Relaxed structures from a DFT study of Ca on Al's site next to Y on Al's site in Al2O3 (R-3c)

They can include metastable forms, forms that only their symmetry keeps from distorting, and reference structures, such as a clean host or a free molecule. Many lattices were held, and may come from another functional. Learned potentials proposed many of the starting structures, and made any amorphous part.

A supercell with the defect (74 Al, 1 Ca, 114 O and 1 Y atoms, charge -1), relaxed in r2SCAN:
190
Lattice="4.7596 10.9917 -4.3321 7.1393 -9.6178 -4.3321 -11.8989 -1.374 -4.3321" pbc="T T T"
Al 0.002 -0.004 -11.076
Al -0.004 -2.754 -10.595
Al -2.37 1.354 -10.597
Al 2.382 1.368 -10.58
O -0.903 -4.164 -9.797
O -3.078 -2.903 -9.795
O 1.651 -2.848 -9.755
O -0.7 -1.26 -9.772
O 4.037 -1.25 -9.754
O -3.234 -0.062 -9.831
O 1.468 0.003 -9.751
O 6.227 0.003 -9.766
O -0.706 1.279 -9.78
O 4.039 1.266 -9.75
O -3.096 2.871 -9.766
O -3.123 5.378 -9.754
O -3.114 -5.403 -9.747
O 1.657 2.836 -9.733
O -0.924 4.112 -9.742
Al -4.759 -5.516 -8.899
Al 0.005 -5.491 -8.905
Al -2.317 -1.445 -8.878
Al 2.387 -1.365 -8.905
Al 7.139 -1.372 -8.904
Al 0.003 2.746 -8.904
Al 4.763 2.746 -8.902
Al -4.75 2.814 -8.931
Al -2.421 6.859 -8.905
Al -4.767 -8.259 -8.422
Al -2.369 -4.136 -8.427
Al 2.393 -4.117 -8.422
Al -0.008 0.01 -8.433
Al 4.772 0.004 -8.419
Al 9.514 0 -8.426
Al -2.382 4.139 -8.419
Al 2.382 4.094 -8.42
Al -4.769 8.261 -8.42
Y -4.718 -0.019 -8.098
O -1.487 -2.723 -7.702
O -3.754 -1.76 -7.668
O -1.679 -0.014 -7.681
O -3.837 -9.625 -7.586
O -6.412 -8.365 -7.591
O -1.661 -8.355 -7.565
O -4.035 -6.805 -7.571
O 0.728 -6.769 -7.589
O -6.227 -5.524 -7.592
O -1.455 -5.515 -7.581
O 3.307 -5.477 -7.559
O -4.034 -4.337 -7.581
O 0.759 -4.262 -7.582
O 5.501 -4.228 -7.577
O -6.427 -2.637 -7.589
O 3.125 -2.633 -7.596
O 7.873 -2.641 -7.59
O 0.958 -1.364 -7.6
O 5.681 -1.391 -7.607
O 10.443 -1.373 -7.6
O 3.128 -0.108 -7.582
O 7.862 -0.118 -7.601
O 0.739 1.485 -7.579
O 5.495 1.494 -7.591
O 10.269 1.484 -7.618
O -3.888 1.804 -7.556
O 3.306 2.743 -7.579
O 8.068 2.735 -7.594
O -6.22 2.754 -7.588
O -1.413 2.799 -7.575
O 0.747 4.011 -7.567
O 5.476 4.025 -7.598
O -4.047 4.134 -7.608
O -6.416 5.618 -7.593
O -1.657 5.616 -7.568
O 3.107 5.594 -7.579
O -3.838 6.904 -7.579
O -6.411 8.133 -7.591
O -1.651 8.144 -7.59
O -4.032 9.732 -7.569
O -6.717 -0.106 -7.544
O 0.909 6.833 -7.512
Al 0.057 -2.76 -6.761
Al -7.144 -6.885 -6.741
Al -2.386 -6.88 -6.731
Al 2.372 -6.852 -6.726
Al -4.775 -2.88 -6.724
Al 9.526 -2.75 -6.746
Al 4.765 -2.748 -6.741
Al -7.206 1.427 -6.708
Al -2.315 1.449 -6.728
Al 2.392 1.367 -6.737
Al 7.145 1.366 -6.702
Al -4.767 5.548 -6.74
Al -0.009 5.48 -6.717
Al 4.757 5.5 -6.743
Al -2.381 9.622 -6.735
Al 2.383 -9.604 -6.255
Al -4.767 -5.536 -6.251
Al -0.006 -5.498 -6.259
Al -7.197 -1.369 -6.254
Al 2.379 -1.387 -6.258
Al 7.146 -1.381 -6.259
Al -9.552 2.753 -6.254
Al 0.026 2.761 -6.256
Al 4.772 2.759 -6.263
Al -2.373 6.883 -6.254
Al 7.139 6.873 -6.266
Al 4.765 -5.505 -6.249
Al -4.719 2.825 -6.245
Al 2.363 6.865 -6.249
Ca -2.355 -1.416 -5.969
O -5.476 -1.448 -5.489
O 6.332 0.074 -5.492
O -5.711 1.398 -5.461
O 6.419 2.719 -5.475
O 4.032 -9.732 -5.435
O 1.646 -8.136 -5.41
O 6.405 -8.145 -5.431
O -0.918 -6.878 -5.415
O 3.838 -6.872 -5.41
O -3.114 -5.671 -5.401
O 1.648 -5.626 -5.414
O 6.411 -5.62 -5.41
O -5.594 -4.07 -5.437
O -0.732 -4.015 -5.416
O 4.056 -4.027 -5.41
O 1.555 -2.824 -5.44
O 6.225 -2.757 -5.415
O -8.079 -2.742 -5.406
O -10.257 -1.482 -5.393
O -0.38 -1.506 -5.378
O 4.023 -1.509 -5.425
O -7.903 0.118 -5.368
O 1.692 0.131 -5.417
O -3.278 0.398 -5.438
O -10.452 1.366 -5.413
O -0.913 1.377 -5.422
O 3.835 1.387 -5.424
O -7.896 2.645 -5.409
O 1.655 2.643 -5.408
O -3.077 2.768 -5.383
O -0.71 4.244 -5.403
O 4.027 4.239 -5.417
O -5.486 4.256 -5.413
O -3.299 5.534 -5.402
O 1.465 5.492 -5.393
O 6.203 5.521 -5.428
O -0.732 6.76 -5.409
O 4.021 6.767 -5.428
O 6.411 8.35 -5.41
O 1.648 8.36 -5.428
O 3.83 9.615 -5.432
O -3.483 -3.049 -5.34
Al 4.758 -8.251 -4.576
Al 2.411 -4.157 -4.578
Al -9.539 0.001 -4.554
Al -4.809 0.041 -4.558
Al 0.057 0.018 -4.559
Al 4.71 -0.023 -4.602
Al 2.38 4.124 -4.566
Al -2.359 4.181 -4.553
Al 4.755 8.247 -4.578
Al -2.381 -4.199 -4.549
Al 2.377 -6.89 -4.085
Al -4.769 -2.809 -4.073
Al 4.762 -2.762 -4.092
Al 0.053 -2.749 -4.097
Al -7.17 1.379 -4.084
Al -2.421 1.431 -4.1
Al 2.392 1.376 -4.086
Al 0.014 5.502 -4.084
Al 4.754 5.502 -4.095
O 3.105 -5.4 -3.253
O 0.928 -4.127 -3.251
O -1.657 -2.85 -3.292
O -4.02 -1.263 -3.305
O 3.23 -0.051 -3.259
O -6.223 0.006 -3.258
O -1.483 -0.01 -3.313
O 0.728 1.262 -3.25
O 3.104 5.383 -3.258
O 3.118 -2.877 -3.238
O 0.738 -1.268 -3.192
O -4.054 1.286 -3.216
O -1.646 2.867 -3.234
O 3.067 2.88 -3.237
O 0.907 4.123 -3.239
Al -2.379 -1.375 -2.419
Al 2.37 -1.397 -2.394
Al -0.005 2.742 -2.402
Al 0.007 -0.012 -1.923
